Computed values

trigonal InBPAs [P3m1] by revPBE+D3(BJ) -> DOS near EF (about ±0.4 eV) 0.083 states/eV per atom
orthorhombic PdNiGe₂ (100) surface [Pmn2₁], 5.3 Å thin film by DFT-PBE -> work function 4.40 eV
hexagonal TaTe₂ [P6₃/mmc], two-dimensional (2D) nanosheet, 2 ML by PBE+D3(BJ) -> average distance from each atom to its closest neighbor 2.785 angstrom, thickness between the outermost atoms 10.31 angstrom, average interlayer spacing 6.608 angstrom
rutile-type SiO₂ (100) surface, 6.4 Å thin film by DFT-PBEsol -> valence band maximum below the vacuum level 8.69 eV; vs expt.: SiO2 (amorphous): ionisation energy = 9.4 eV